DFT results

[transition-state theory on rev-vdW-DF2//r²SCAN+rVV10] adsorbate-free Ru(0001), reaction NMe2* → NMe* + CH3* (ligand's decomposition on a metal; following HNMe2 → NMe2* + H), surface supercell of 1.01 nm² (remark: a lower path may exist): log₁₀ of the first-order rate constant for barrier crossing at 100 °C, in s⁻¹ = -5.3, log₁₀ of the first-order rate constant for barrier crossing at 200 °C, in s⁻¹ = -1.4, log₁₀ of the first-order rate constant for barrier crossing at 300 °C, in s⁻¹ = 1.2, log₁₀ of the first-order rate constant for barrier crossing at 400 °C, in s⁻¹ = 3.0
[HSE06 at r²SCAN's lattice] β-Ga2O3 (C2/m), Al on Ga's site next to interstitial Ga, charge +1, at a 4-fold site of Ga, Cs symmetry (remark: the structure may be metastable in r2SCAN): average distance between the defect Al atom and 3 neighboring O atoms = 1.740 Å